Q: What does r2SCAN give for NaPbNdRhO₆ in #4?
A: The ΔEf is -1.76 eV/atom.

Q: What does r²SCAN+U give for Ni₃MoO₆ in #129?
A: The ΔEf is -1.25 eV/atom.